Computed values

Crystal; Case; Method; Remark; Shortest Co–Si bond length [Å]; Longest Co-Si bond distance [Å]; Co(surface)-I(adsorbate) bond distance [Å]
bare CoSi2(111), ending in a Si-Co-Si trilayer; "surface Co atom (bonded to 7 Si, and to I of the adsorbate; 0.5 Å below the adsorbate-free surface's top heavy atom) beside reacted HI (split into I (on Co and Si) and H (on Co)), coverage 0.91 per nm²"; r2SCAN+rVV10; other products may be lower; 2.29; 2.36; 2.63